DFT results

At the r2SCAN level, an In atom (bonded to 6 O; 3.84 Å from the defect) at an O vacancy holding two H (charge 0; as two H on metals; the missing O was bonded to 2 In and 1 Ga; nearest metals Ga at 1.9 Å, In at 2.0 Å, In at 2.5 Å, Zn at 3.1 Å and Ga at 3.4 Å) in InGaZnO4 (amorphous, quench rate = 3 K/ps) (remark: not checked against measurements; a learned potential made the glass; with the core hole its sign may differ) shows an In 1s XPS binding energy shift (initial-state approximation) referenced to the mean of all In sites in the defect-free film of 0.30 eV and an initial-state contribution to the In 1s binding energy shift, referenced to the same atom with no defect present of 0.05 eV.